When MgCd₃S₂Se₂ [#8] is calculated with r2SCAN, the mean electron effective mass is 0.16 electron masses.
We ran r2SCAN+D3(BJ) on Sc₄In₃N₇ (scandium indium nitride) [#12] and found that its mean electron effective mass is 0.54 electron masses.
When TaNb₂PO₁₀ [#99] is calculated with PBE, the mean electron effective mass is 0.37 electron masses.
We ran r2SCAN on GaCdInO₄ (gallium cadmium indium oxide) [#160] (under an applied pressure of 7.5 GPa) and found that its mean electron effective mass is 0.21 electron masses.
When tungsten disulfide (WS₂) [#194] (uniaxially strained by -1.5% along [11̄00]) is calculated with PBE (remark: doubtful), the mean electron effective mass is 0.49 electron masses.
When Cd₄SSe₃ [#8] (uniaxially strained by +2% along [010]) is calculated with RPBE, the mean electron effective mass is 0.09 electron masses.
We ran LDA on Pb₈SeTe₇ [#12] (uniaxially strained by -1.6% along [010]) and found that its mean electron effective mass is 0.11 electron masses.
When PZT 60/40 (Pb₅Zr₃Ti₂O₁₅) [#160] (-2.4% (0001) biaxial strain) is calculated with LDA, the mean electron effective mass is 1.59 electron masses.
When BaPSe3 [P21/c] (on the lattice of BaPS3) is calculated with PBEsol, the mean electron effective mass is 0.61 electron masses.
We ran r2SCAN on Al₅P₄As [#44] (uniaxially strained by -3% along [100]) and found that its mean electron effective mass is 0.33 electron masses.
When CsBe2BO3F2 [R32] is calculated with AM05, the mean electron effective mass is 0.51 electron masses.
We ran r2SCAN on Rb₂VNbO₆ (rubidium vanadium niobium oxide) [#225] (remark: doubtful) and found that its mean electron effective mass is 0.44 electron masses.
When a sheet of Pt4SeS7 (+1% biaxial strain in its plane) is calculated with PBE, the mean electron effective mass is 0.66 electron masses.
When SnSiGeO6 [P1] (-4.5% biaxial strain in the (001) plane) is calculated with r2SCAN+rVV10, the mean electron effective mass is 0.45 electron masses.
When rock-salt rubidium bromide [#225] (+2% (001) biaxial strain) is calculated with r2SCAN, the mean electron effective mass is 0.38 electron masses.
When tetragonal bismuth chloride oxide is calculated with LDA, the mean electron effective mass is 0.37 electron masses.
When LaTaN₂O [#69] (uniaxially strained by +1% along [010]) is calculated with PBE (remark: doubtful), the mean electron effective mass is 0.37 electron masses.
We ran vdW-DF-cx on ZnGeO2 [Cmc21] and found that its mean electron effective mass is 0.34 electron masses.
We ran PBEsol on GeSiO₄ [#150] and found that its mean electron effective mass is 0.57 electron masses.
We ran PBE+D3(BJ) on Mo₂S₃Te [#44] (uniaxially strained by -1.6% along [100]) (remark: doubtful: the gap is so narrow that the bands may be inverted) and found that its mean electron effective mass is 0.65 electron masses.
When YSc₂In₂N₅ (yttrium scandium indium nitride) [#160] is calculated with WC, the mean electron effective mass is 0.53 electron masses.
Measurements on unstrained InP (F-43m) find an electron mass of 0.079 m_e (298 K, density-of-states). We ran r2SCAN on zinc-blende InP [F-43m] (-0.75% uniaxial strain along [110]) and found that its mean electron effective mass is 0.08 electron masses.
We ran PBE+D3(BJ) on Ga₆AlInP₈ (gallium aluminum indium phosphide) [#6] (uniaxially strained by -0.8% along [010]) and found that its mean electron effective mass is 0.12 electron masses.
When Ga3P2As [Cc] (-2% biaxial strain in the (001) plane) is calculated with PBE, the mean electron effective mass is 0.08 electron masses.
We ran GLLB-SC on Sn₃Ge₃N₈ [#166] and found that its mean electron effective mass is 0.14 electron masses.
When yttrium niobate (YNbO₄) [#115] is calculated with PBEsol (remark: doubtful), the mean electron effective mass is 0.60 electron masses.
When Zn₂PI [#156] is calculated with LDA, the mean electron effective mass is 0.18 electron masses.
When LuYSc₂O₆ (lutetium yttrium scandium oxide) [#123] is calculated with PBE, the mean electron effective mass is 0.55 electron masses.
When AlB₃N₄ [#44] is calculated with r2SCAN, the mean electron effective mass is 0.65 electron masses.
When ScInN₂ (scandium indium nitride) [#156] (under an applied pressure of 5 GPa) is calculated with PBE, the mean electron effective mass is 0.21 electron masses.
When SnHfSi₂O₈ [#156] is calculated with revTPSS, the mean electron effective mass is 1.09 electron masses.
We ran GFN1-xTB (tight binding) on WMoS₂Se₂ [#187] (uniaxially strained by +1% along [11̄00]) (remark: doubtful: it relaxed to a cell whose proportions differ from the given one's by over 8%) and found that its mean electron effective mass is 0.82 electron masses.